DFT results

An O atom (bonded to 3 In; to 4 In without the defect; 3.29 Å from the defect) at an O vacancy holding one H (charge +1; as H on metal; the missing O was bonded to 3 In and 1 Ga; nearest metals Ga at 1.7 Å, In at 2.3 Å, In at 2.6 Å, In at 2.7 Å and In at 3.3 Å) in amorphous oxide with a metal composition of In:Ga:Zn = 3:1:1 was studied in r2SCAN meta-GGA (remark: not checked against measurements; a learned potential made the glass; without the cell's charged background, about 0.2 eV higher per unit of positive charge; with the core hole its sign may differ), where its initial-state chemical shift of the O 1s binding energy from its mean in the defect-free film equals -0.21 eV and its change in the atom's initial-state O 1s binding energy on introducing the defect equals -0.19 eV.
One N2 molecule in hydrogenated amorphous silicon nitride (SiN:H) with 20% H (modelled as Si44N62H26) (at one cell's lowest site, centred 2.13 Å from the nearest atom of the undisturbed glass, closest contact N to H 2.11 Å, at rest) was studied in r²SCAN+rVV10 (remark: the glass is a bond-switching model; for the intact gas, which may also react with the glass), where its highest harmonic vibrational wavenumber of the guest in the rigid glass equals 2470 cm^-1, its 2nd highest harmonic eigenfrequency of the guest with the glass immobilised equals 230 cm^-1, its 3rd highest harmonic normal-mode frequency of the gas species with the glass network fixed equals 190 cm^-1, its rigid-host harmonic frequency ω of guest mode 4 (in descending order of frequency) equals 180 cm^-1, its rigid-host harmonic frequency ω of guest mode 5 (in descending order of frequency) equals 120 cm^-1 and its rigid-host harmonic frequency ω of guest mode 6 (in descending order of frequency) equals 100 cm^-1.
Within PBE0-D3(BJ), gaseous TaH4 is found to have a Ta-H bond length (central atom to ligand) of 1.760 Å, an intrinsic atomic orbital (IAO) charge of the central Ta atom of 1.10 e and a q_Bader(Ta), central atom of 1.96 e.
An O atom (neighbours Ga at 1.85 Å (which has 4 O), Ga at 1.87 Å (4 O), Zn at 2.14 Å (3 O), Zn at 2.31 Å (4 O); 2.53 Å from the defect) at an O vacancy (charge 0; the missing O was bonded to 1 Ga and 3 Zn; nearest metals Zn at 1.4 Å, Ga at 1.6 Å, Zn at 2.0 Å, Zn at 2.0 Å and Ga at 3.1 Å) in amorphous oxide with a metal composition of In:Ga:Zn = 1:3:2 (broadened by 1 eV, energy scale aligned to the experimental peak of ZnO) was studied in r²SCAN with half a core hole (remark: not checked against measurements; a learned potential made the glass), where its oxygen K-edge photoabsorption cross section at peak 1 of 2 equals 1.52 Mb and its σ_peak (O K-edge, 2nd of 2 peaks) equals 0.49 Mb.
A Zn atom (bonded to 4 O at 1.93 to 2.03 Å) in amorphous oxide with a metal composition of In:Ga:Zn = 1:3:6 (defect-free, melt-quenched sample 2) was studied in LAK on r²SCAN geometries (remark: such values missed their lab check; a learned potential made the glass; the sign means little, as η is near 1), where its C_Q (e²qQ/h) of ⁶⁷Zn equals -15.0 MHz.
Within r2SCAN meta-GGA, In on Hf's site in monoclinic HfO2 (P21/c) (charge -1) is found to have an interatomic distance r(In–O) to the 7th closest O atom of 2.37 Å and a spring constant along the line from indium to the 7th closest oxygen atom of 0.2 eV/Å².
an Sc_Al + O_N complex at the (11-20)-plane 180° domain wall in wurtzite AlN (armchair inversion domain boundary, charge state +1, defect pair at (0.333, 0.667, 0) and (0.333, 0.667, -0.5) in the nonpolar parent cell, wall area 107 Å² per pair) was studied in LDA on r²SCAN+rVV10 geometries (remark: not checked against measurements; uncorrected for its images' field, which can attract the wall), where its defect–wall interaction energy, with attraction counted as positive equals 0.091 eV and its absolute energy difference between the two domains equals 0.275 eV.
Within rev-vdW-DF2, Mo((CH3)3CN)2(N(CH3)2)2 adsorbed on Mo(321) precovered with 5.4 Al per nm² (1.67 nm² cell) (remark: this method missed its lab check on clean surfaces) is found to have an adsorption energy ΔE_ads (exothermic negative) of -2.97 eV.
A Ga atom (bonded to 4 O at 1.83 to 1.87 Å) in amorphous In-Ga-Zn oxide (In:Ga:Zn = 3:2:1) (defect-free, quenched sample 1) was studied in HSE06 on r²SCAN geometries (remark: such values missed their lab check; a learned potential made the glass), where its ⁷¹Ga C_Q equals -15.5 MHz.
Within r²SCAN+rVV10, SiMe3(OEt) adsorbed on bare Co(0001) (molecular adsorption, coverage 0.68 nm⁻²) is found to have a surface deformation energy of 0.14 eV, a deformation energy of the adsorbate of 0.13 eV, an adsorbate-surface interaction energy E_int at the adsorbed geometry of -1.19 eV and a nonlocal correlation contribution to the adsorption energy (dispersion) of -0.61 eV.
Within rev-vdW-DF2 on r²SCAN+rVV10 geometries, one Cr atom on free-standing graphene with a single C vacancy whose 3 rim atoms are replaced by N (remark: the same calculation in r2SCAN+rVV10 missed its lab check) is found to have an adsorption energy at the most stable site, relative to the isolated atom (positive = bound) of 3.94 eV and an energy of the most strongly bound site measured from the adatom state on the pristine sheet of -3.53 eV.
adsorbed BH2OCH(CH2N(CH3)2)(CH3) on the (111) surface of nickel was studied in RPBE//rev-vdW-DF2 (remark: the same calculation in rev-vdW-DF2 missed its lab check), where its adsorption energy ΔE_ads (exothermic negative) equals 0.00 eV and its formation energy, gas references BH3, H2O, CH4, NH3 and H2 equals 4.10 eV.